Simulation summary

tetragonal CdF$_{2}$·2H$_{2}$O [I$\bar{4}$m2], scheme: MBD-FI, parts: layers / HSE06+TS (on r²SCAN+rVV10's structures) / interlayer binding energy at the HSE06+TS level 96.1 meV/Å²
2H-niobium disulphide, scheme: MBD-FI, parts: layers / HSE06+TS (on r²SCAN+rVV10's structures) / interlayer binding energy at the HSE06+TS level 36.6 meV/Å²
rhombohedral Co$_{6}$Ta$_{2}$Mo$_{2}$O$_{17}$ [R32], scheme: MBD-FI, parts: layers / HSE06+TS (on r²SCAN+U+rVV10's structures, with its gain from restacking) / interlayer binding energy at the HSE06+TS level 37.0 meV/Å²
2H-TaSe2 [P63/mmc], scheme: MBD-FI, parts: layers / HSE06+TS / interlayer binding energy at the HSE06+TS level 33.1 meV/Å²
trigonal PdAlTe$_{2}$ [P$\bar{3}$m1], scheme: MBD-FI, parts: layers / HSE06+TS (on r²SCAN+rVV10's structures, with its gain from restacking) / interlayer binding energy at the HSE06+TS level 19.5 meV/Å²
LiBiO2(OH)2 [C2/m], scheme: MBD-FI, parts: layers / HSE06+TS (on r²SCAN+D4's structures) (remark: unreliable with an alkali metal) / interlayer binding energy at the HSE06+TS level 67.2 meV/Å²
CuS4O13 [P-1], scheme: MBD-FI, parts: layers / HSE06+TS (on r²SCAN+U+rVV10's structures) / interlayer binding energy at the HSE06+TS level 10.4 meV/Å²
monoclinic SiPSe [C2], scheme: MBD, parts: layers / HSE06+TS (on r²SCAN+rVV10's structures) / interlayer binding energy at the HSE06+TS level 15.4 meV/Å²